Simulation summary

Y4MnOS6 [P63mc]; r2SCAN and HSE06; wavenumber of the most intense infrared band: 182 1/cm; intensity of the strongest IR band: 2105 km/mol; ΣI_IR: 8035 km/mol; wavenumber of the highest-lying longitudinal polar phonon: 470 1/cm
tetragonal TlInSe₂ [I4/mcm, tetragonal], absolute temperature 300 K; r2SCAN+rVV10; cutoff frequency for 50% of the phonon heat transport in 100 nm grains: 49 1/cm; cutoff frequency for 90% of the phonon heat transport in 100 nm grains: 162 1/cm
brucite-type Ni(OH)₂; r2SCAN+U+rVV10 (remark: has imaginary modes); phonon ω_min (imaginary modes negative): -77 1/cm; high-frequency edge of the phonon DOS: 3801 1/cm; ωLO,max at Γ: 3801 1/cm
CaCuN [P42/mmc], at 300 K; r2SCAN meta-GGA; median group speed of heat-carrying modes in the direction of best heat conduction: 2.6 km/s; median phonon scattering time for heat-carrying modes in the direction of best heat conduction: 4.9 ps